compound  symmetry  case  functional  remark  isotropic hyperfine coupling constant a<sub>iso</sub> for ¹¹⁵In [MHz]  axial hyperfine parameter b for indium-115 (with A∥ = a + 2b) [MHz]
bixbyite In2O3  Ia-3  Zn on In's site next to Zr on In's site, charge +1, spin 1/2, on the In site with 6 O at a mean 2.19 Å and the In site with 6 O at a mean 2.19 Å, about C1 symmetry, nucleus: In with 6 O at 2.15 to 2.19 Å, 2.17 Å from the atom with the most spin  r2SCAN on HSE06 geometries  the isotropic part lacks core polarization  -114  -3.31